formula; symmetry; system; theory; remark; result
CdNa2SSe3Si; No. 8; -; AM05; -; formation energy -0.84 eV per atom
Al4AuCaGe2; No. 166; Pb(Al) center (next to 1 Au and 3 Ge), substituted fraction x = 1/16; MS0; doubtful: it includes the strain energy of another functional's geometry; substitution energy 1.16 eV
F2Ni; No. 65; Al(Ni) center, substituted fraction x = 1/8; DFT (PBEsol); doubtful: it relaxed to a cell whose proportions differ from the given one's by over 8%; "net spin moment of the cell 1.683 μB; largest spin moment on one atom 1.564 μB"
Mg2Sr3; No. 127; -; DFT (r2SCAN); -; density of states within about 0.4 eV of the Fermi level 1.008 states/eV per atom
Br2Cl4MnTl2; No. 139; -; DFT (r2SCAN); -; theoretical band gap 0.69 eV
AcFBrI; R3m; -; rVV10; -; formation energy -2.95 eV per atom
(11-20) ordered In0.2Ga0.8P surface; No. 160; 5.9 Å thick; DFT (r2SCAN); -; surface energy 0.88 J/m²
Co2MnSn; No. 123; neutral Co(Sn) center, relative to the pure elements, supercell of 32 atoms; DFT (PBEsol); -; formation energy 0.97 eV
HfPd6Zn5; Cmmm; neutral Pd vacancy (next to 2 Hf, 4 Pd and 6 Zn), 36-atom cell, from the pure elements; DFT (r2SCAN); -; formation energy 2.01 eV
(001) Mo5Ta2 surface; No. 139; 11.1 Å thick; DFT (r2SCAN); -; density of states within about 0.2 eV of the Fermi level 1.369 states/eV per atom
HfSi2Ta2; No. 127; -; AM05; -; density of states within about 0.4 eV of the Fermi level 0.301 states/eV per atom
BiInPd4Sb2; No. 44; -; hybrid DFT (HSE06); -; formation energy -0.57 eV per atom
ordered Ga0.5Al0.5Sb0.25P0.75; No. 6; -; DFT (PBEsol); -; "mean distance from Sb to its 4 nearest neighbours 2.586 Å; mean distance from P to its 4 nearest neighbours 2.388 Å"
CuFePdPt; No. 119; Co(Pd) center, substituted fraction x = 1/8; DFT (r2SCAN); -; "density of states within about 0.4 eV of the Fermi level 0.414 states/eV per atom; spin polarisation near the Fermi level -41.31 %; net spin moment of the cell 33.08 μB; largest spin moment on one atom 3.449 μB"
TiRh6Al5; Cmmm; (010) surface, 6.3 Å film; DFT (r2SCAN); -; surface energy 1.97 J/m²
(010) Al2InN3 surface; No. 44; 14.6 Å thick; hybrid DFT (HSE06); -; theoretical smallest direct gap 2.779 eV
CoGaMnTa; No. 216; -; DFT (r2SCAN); -; "longitudinal speed of sound in a polycrystal 5.888 km/s; transverse speed of sound in a polycrystal 3.345 km/s; elastic Debye temperature 473.4 K"
layered LiNbO2; -; -; r2SCAN0; -; theoretical gap between filled and empty levels 3.303 eV
MgNa4Se6Si2; No. 5; neutral Se(Na) center (site 1 of 4), 26-site supercell; DFT (r2SCAN); -; "net spin moment of the cell 1 μB; largest spin moment on one atom 0.490 μB"
O4SnSr2; No. 64; Ir(Sn) center, substituted fraction x = 1/4; hybrid DFT (HSE06); -; "lattice constant a 5.662 Å; lattice constant b 12.43 Å; lattice constant c 5.801 Å; mean distance from the doped site to its 6 nearest neighbours 2.009 Å; change in volume per atom -1.522 %"
YRh2Ga2; P4/nmm; (100) surface, 4.2 Å film; DFT (PBEsol); -; work function 3.79 eV
(110) CrMnRuSb surface; No. 216; 4.3 Å thick; hybrid DFT (HSE06); -; work function 4.14 eV
ordered Sc0.75Ga0.25N; No. 65; Si(N) center (next to 2 Ga and 4 Sc), doped with 6.25% silicon; hybrid DFT (HSE06); -; "theoretical widest gap near the Fermi level 0.287 eV; theoretical gap between filled and empty levels 0.000 eV"
ordered Sr0.5Ca0.5Mg3; No. 123; -; DFT (PBEsol); -; density of states within about 0.4 eV of the Fermi level 0.587 states/eV per atom
AuBiCa; No. 36; -; r2SCAN+D3(BJ)-ATM; doubtful: the average over energy may be far from the value at the Fermi level itself, and can even change the other way; density of states within about 0.4 eV of the Fermi level 0.177 states/eV per atom
HfN6Nb2V3; No. 156; Sb(Nb) center (site 2 of 2), substituted fraction x = 1/8; DFT (r2SCAN); -; "lattice constant a 2.910 Å; lattice constant c 16.18 Å; mean distance from the doped site to its 6 nearest neighbours 2.313 Å; change in volume per atom 1.197 %"
(100) C4Ta2WZr surface; No. 119; 8.9 Å thick; hybrid DFT (HSE06); -; work function 3.42 eV
(100) trirutile O6Ta2V surface; -; 7.1 Å thick; DFT (r2SCAN); not the ground state; magnetic moment 0.26 μB per atom
ordered Sn0.2Ge0.4Si0.4; No. 44; -; DFT (r2SCAN); -; "lattice constant a 4.063 Å; lattice constant b 4.067 Å; lattice constant c 28.90 Å"
Cu2NiSc3; No. 65; neutral Sc(Cu) center, 24-site supercell; hybrid DFT (HSE06); -; density of states within about 0.4 eV of the Fermi level 0.553 states/eV per atom
Al5RhRu4; -; (110)-oriented film, parent-cubic {310} orientation, thickness of about 9 Å, with replacement of the outermost aluminum by indium; DFT (r2SCAN); -; work function 4.05 eV
Rh3Te8; R-3; I substituting for Te (4-fold site), 1 in 24; DFT (PBEsol); -; density of states within about 0.4 eV of the Fermi level 0.358 states/eV per atom